Calculated properties

| compound | symmetry | case | experiment | theory | remark | result |
|---|---|---|---|---|---|---|
| Sn4S5SeTe2 | Pm | point defect P_S (site 3 of 5), 1 in 10 | - | rev-vdW-DF2 | - | DOS near EF (about ±0.4 eV) 0.232 states/eV per atom |
| Y4PtAu3 | Pmm2 | neutral Pt vacancy, 32-atom cell | - | r²SCAN+D3(BJ)+SOC | - | DOS near EF (about ±0.4 eV) 0.643 states/eV per atom |
| Y4GeBi2Te | P2/m | neutral Bi vacancy (site 1 of 2), 32-atom cell | - | optPBE-vdW | - | DOS near EF (about ±0.4 eV) 0.297 states/eV per atom |
| Sc4GeAsTe2 | P2/m | point defect Va_Sc^{0} (next to 2 As, 1 Ge and 3 Te), 32-atom cell | - | r²SCAN | - | DOS near EF (about ±0.4 eV) 0.198 states/eV per atom |
| LaRu2Ga2B | P4/mmm | point defect Cd_Ga, 1 in 8 | - | PBEsol | - | DOS near EF (about ±0.4 eV) 0.382 states/eV per atom |
| Li2WF6 | P-31m | - | - | LDA | - | DOS near EF (about ±0.4 eV) 0.892 states/eV per atom |
| Hf6MoAl | C2/m | - | - | r²SCAN | - | DOS near EF (about ±0.4 eV) 0.850 states/eV per atom |
| ordered Ta0.5Nb0.5Zn3 | Pmm2 | - | - | r²SCAN | - | DOS near EF (about ±0.4 eV) 0.513 states/eV per atom; mixing enthalpy with respect to P-6m2 TaZn3 and P-6m2 NbZn3 1.980 meV per atom |
| theta-MnN | I4/mmm | - | MnN (θ, tetragonally distorted rocksalt, I4/mmm): ordered moment 3.3 μB (for Mn, 298 K, neutron powder diffraction) | r²SCAN | - | DOS near EF (about ±0.4 eV) 0.305 states/eV per atom; maximum atom-resolved spin moment 3.472 μ_B |
| MoNi5 | Cmmm | point defect Pt_Ni (site 3 of 3), 1 in 30 | - | PBEsol | - | DOS near EF (about ±0.4 eV) 1.061 states/eV per atom |
| Sc2CuSe | P21/m | - | - | HSEsol | - | DOS near EF (about ±0.4 eV) 0.466 states/eV per atom |
| NbCu2 | P63/mmc | point defect Cu_Nb^{0}, 36-atom cell | - | r²SCAN+SOC | - | DOS near EF (about ±0.4 eV) 0.972 states/eV per atom |
| TaPt | P4/nmm | - | - | r²SCAN+rVV10 | - | DOS near EF (about ±0.4 eV) 0.454 states/eV per atom |
| Lu4NiGa12 | Im-3m | - | - | HSE06 | doubtful | DOS near EF (about ±0.4 eV) 0.181 states/eV per atom |
| Sc3Ir2CoSn3 | P-62m | point defect Nb_Sc, 1 in 9 | - | HSE06 | doubtful | DOS near EF (about ±0.4 eV) 0.116 states/eV per atom; net spin magnetic moment per cell 2.005 μ_B; maximum atom-resolved spin moment 1.119 μ_B |
| ordered ScTe0.5Se0.5 | R-3m | point defect Te_i^{0}, 28-atom cell | - | r²SCAN | - | DOS near EF (about ±0.4 eV) 0.579 states/eV per atom |
| TiO | P-62m | Ce substituting for Ti (6-fold site), 11.1% Ce | - | r²SCAN | doubtful: the average over energy may be far from the value at the Fermi level itself, and can even change the other way | DOS near EF (about ±0.4 eV) 0.461 states/eV per atom |
| Y4SiGeS2 | I-4m2 | point defect As_Ge, 1 in 4 | - | HSE06 | - | DOS near EF (about ±0.4 eV) 0.121 states/eV per atom |
| ordered Mg3In0.75Ga0.25 | P4/mmm | point defect Zn_Mg (site 4 of 5), 1 in 48 | - | PBEsol | - | DOS near EF (about ±0.4 eV) 0.381 states/eV per atom |
| PtNi2CuAl4 | P4mm | Cd substituting for Al (next to 6 Al and 8 Ni), 1 in 16 | - | r²SCAN | - | DOS near EF (about ±0.4 eV) 0.341 states/eV per atom |
| Ta5VC3 | P3m1 | - | - | r²SCAN+SOC | - | DOS near EF (about ±0.4 eV) 0.285 states/eV per atom |
| SrAu2ZnGa | I-4m2 | - | - | WC | - | DOS near EF (about ±0.4 eV) 0.460 states/eV per atom |
| Au3In4Sn2 | P3m1 | - | - | r²SCAN | - | DOS near EF (about ±0.4 eV) 0.329 states/eV per atom |
| HfCo4Ag | F-43m | - | - | HSE06 | - | DOS near EF (about ±0.4 eV) 0.412 states/eV per atom; spin polarization near the Fermi level -17.53 %; maximum atom-resolved spin moment 1.926 μ_B |
| V3Mo3B4 | C2 | Ti substituting for V (6-fold site), 1 in 9 | - | r²SCAN+rVV10 | - | DOS near EF (about ±0.4 eV) 0.398 states/eV per atom |
| RuPt2CuAl8 | P422 | point defect Co_Pt (next to 8 Al and 2 Cu), 1 in 8 | - | GAM | doubtful: the cells may differ in a second way, such as a distortion that only some of them made, so their differences needn't come from the stated change | DOS near EF (about ±0.4 eV) 0.402 states/eV per atom |
| Co3Ga3Ge | R-3m | point defect Ge_Co^{0}, 28-atom cell | - | HSE06 | - | DOS near EF (about ±0.4 eV) 0.227 states/eV per atom; spin polarization near the Fermi level 5.54 %; net spin magnetic moment per cell 9.91 μ_B; maximum atom-resolved spin moment 1.306 μ_B |
| RuO2 | P42/mnm | N substituting for O, 6.25% N | - | optB88-vdW | - | DOS near EF (about ±0.4 eV) 0.700 states/eV per atom |
| BaMnNiP2 | I-4m2 | Cr substituting for Mn, 1 in 5 | - | PBEsol | - | DOS near EF (about ±0.4 eV) 0.579 states/eV per atom |
| Ca2Pt3AlSi4 | C222 | point defect Ni_Pt (4-fold site), 1 in 9 | - | HSE06 | - | DOS near EF (about ±0.4 eV) 0.294 states/eV per atom |
| Mn2FeCo7 | P1 | - | - | BEEF-vdW | - | DOS near EF (about ±0.4 eV) 1.191 states/eV per atom; spin polarization near the Fermi level -33.48 %; maximum atom-resolved spin moment 2.677 μ_B |
| Ba2Ga3Si | P-6m2 | neutral Ba interstitial, 24-atom cell | - | M06-SX | - | DOS near EF (about ±0.4 eV) 0.320 states/eV per atom |